Simulation summary

tetragonal BiInCuZr(1 0 0) surface in P4/nmm, 6.3 Å film / PBE / N(E) within ~0.2 eV of EF: 0.618 states/eV per atom
monoclinic Ni2GeSi(0 0 1) surface in P21/m, 11.3 Å film / r2SCAN / N(E) within ~0.2 eV of EF: 0.408 states/eV per atom
monoclinic CoRuGeSi in P21 / LDA / N(E) within ~0.2 eV of EF: 0.848 states/eV per atom / largest local magnetic moment (spin contribution): 0.000 μ_B
bcc elemental iron(1 1 1) surface, 10.6 Å film / PBE / N(E) within ~0.2 eV of EF: 1.151 states/eV per atom / near-EF spin polarization: 8.69 % / largest local magnetic moment (spin contribution): 2.806 μ_B
rock-salt scandium monobismuthide(0 0 1) surface in Fm-3m, 18.0 Å film / PBEsol / N(E) within ~0.2 eV of EF: 0.199 states/eV per atom
NaCl-type indium monoarsenide / PBE+D3(BJ) / N(E) within ~0.2 eV of EF: 0.599 states/eV per atom / ⟨vF⟩: 8.121 10⁵ m/s
rock-salt scandium monosulphide in Fm-3m / PBE / N(E) within ~0.2 eV of EF: 0.510 states/eV per atom / ⟨vF⟩: 7.466 10⁵ m/s
HfMoN2 in P-6m2, (11-20) surface, 3.6 Å film / r2SCAN / N(E) within ~0.2 eV of EF: 0.567 states/eV per atom
orthorhombic NiCoGeSi in Pmm2 / PBEsol / N(E) within ~0.2 eV of EF: 0.536 states/eV per atom / ⟨vF⟩: 3.083 10⁵ m/s
Co2InSb in C2/m / PBEsol / N(E) within ~0.2 eV of EF: 0.752 states/eV per atom
rhombohedral NbTaC2(0 1 0) surface in R-3m, 9.4 Å film / PBEsol / N(E) within ~0.2 eV of EF: 0.387 states/eV per atom
orthorhombic AgCa2Ge(0 1 0) surface in Amm2, 3.9 Å film / PBE / N(E) within ~0.2 eV of EF: 0.623 states/eV per atom
hcp palladium(10-10) surface, 19.2 Å film / revPBE / N(E) within ~0.2 eV of EF: 2.366 states/eV per atom
HfTiN2 in Pmmn, (010) surface, 8.8 Å film / rev-vdW-DF2 / N(E) within ~0.2 eV of EF: 0.430 states/eV per atom
rhombohedral SnPbSe2Te in R3m, 2D slab, 2 layers / optB86b-vdW / N(E) within ~0.2 eV of EF: 0.420 states/eV per atom
tetragonal Al2CuNi in P4/mmm / PW91 / N(E) within ~0.2 eV of EF: 0.224 states/eV per atom / ⟨vF⟩: 8.821 10⁵ m/s
alpha-tungsten silicide / WC / N(E) within ~0.2 eV of EF: 0.084 states/eV per atom
α-diplatinum silicide / rev-vdW-DF2 / N(E) within ~0.2 eV of EF: 0.255 states/eV per atom / ⟨vF⟩: 10.37 10⁵ m/s
orthorhombic TiTa2C3 in Immm / LDA / N(E) within ~0.2 eV of EF: 0.312 states/eV per atom
AuCuSn2 in Imm2, (010) surface, 10.7 Å film / PW91 / N(E) within ~0.2 eV of EF: 0.516 states/eV per atom
orthorhombic Si3CGe2(1 0 0) surface in Imm2, 5.5 Å film / LDA / N(E) within ~0.2 eV of EF: 0.405 states/eV per atom
S-phase Al2CuMg / PBEsol / N(E) within ~0.2 eV of EF: 0.283 states/eV per atom
monoclinic SnTaSe4 in P2/m / PBE+D3(BJ) / N(E) within ~0.2 eV of EF: 0.424 states/eV per atom
W3Ge2Si4 in C2/m, (100) surface, 6.0 Å film / RPBE / N(E) within ~0.2 eV of EF: 0.393 states/eV per atom
Tl, (0001) film, about 14 Å thick / PBE / N(E) within ~0.2 eV of EF: 0.532 states/eV per atom
trigonal Al3Cu(10-10) surface in P-3m1, 9.7 Å film / WC / N(E) within ~0.2 eV of EF: 0.316 states/eV per atom
CoNiAsI in P3m1 / rev-vdW-DF2 / N(E) within ~0.2 eV of EF: 0.866 states/eV per atom / ⟨vF⟩: 3.140 10⁵ m/s
CuAu-I-type MnPt / PBEsol (remark: not the ground state) / N(E) within ~0.2 eV of EF: 0.618 states/eV per atom / ⟨vF⟩: 4.818 10⁵ m/s / near-EF spin polarization: -6.06 % / largest local magnetic moment (spin contribution): 3.625 μ_B; vs experiment: ordered moment 4.3 μB (for Mn, atomically ordered)
1T-PtSe2 in P-3m1 / LDA (VWN) / N(E) within ~0.2 eV of EF: 0.252 states/eV per atom / ⟨vF⟩: 4.858 10⁵ m/s
B2 FeCo(1 1 0) surface in Pm-3m, 5.9 Å film / LDA / N(E) within ~0.2 eV of EF: 0.789 states/eV per atom / near-EF spin polarization: -55.73 % / largest local magnetic moment (spin contribution): 2.814 μ_B
hcp Ag in P63/mmc, (0001) surface, 14.5 Å film / WC / N(E) within ~0.2 eV of EF: 0.306 states/eV per atom
HfTi2 in C2/m, (100) surface, 7.3 Å film / PBEsol / N(E) within ~0.2 eV of EF: 1.788 states/eV per atom